Calculated properties

* Ir5CuAl4 (P4/mmm): SevenNet-0 (machine-learned potential) average volume per atom 14 Å^3/atom
* MgY2Zn2Cd2 (C2/m): hybrid DFT (HSE06) average volume per atom 22 Å^3/atom
* In2Hf2O7 (C2/m): DFT (r2SCAN) average volume per atom 15 Å^3/atom
* CaMg3La2Pt4 (C222): SCAN+rVV10 average volume per atom 22 Å^3/atom
* Rb2HOBr (P21/m): r2SCAN+rVV10 average volume per atom 25 Å^3/atom
* HfPt2 (I4/mmm): DFT (PBEsol) average volume per atom 17 Å^3/atom
* Ti2WNi (P4/mmm): MACE-MPA-0 (machine-learned potential) average volume per atom 15 Å^3/atom
* Ba4CaMg3Ge4 (Pm): PET-OMAD-S (machine-learned potential) average volume per atom 29 Å^3/atom